Computed values

Sc$_{2}$NiVO$_{6}$ (space group R3) | DFT (r2SCAN) | density: 4.630 g/cm³ | mean distance to the nearest neighbour: 1.973 Å | lattice constant a: 5.152 Å | lattice constant c: 13.83 Å | mean distance from the Ni site to its 6 nearest neighbours: 2.076 Å
Ba$_{2}$CoPO$_{6}$ (space group Fm-3m), spins ferromagnetic | DFT (r2SCAN) (remark: doubtful: the run may have ended in a false, metastable or unconverged electronic or spin state) | calculated band gap: 0.00 eV
In2O3 (space group Cmc21), +3% biaxial strain in the (001) plane | DFT-PBEsol (remark: doubtful) | hole mass (harmonic mean over directions): 2.541 m_e
Pt$_{3}$Ni$_{3}$Ge$_{4}$ (space group Cm), at 5 GPa | BLYP | calculated band gap: 0.00 eV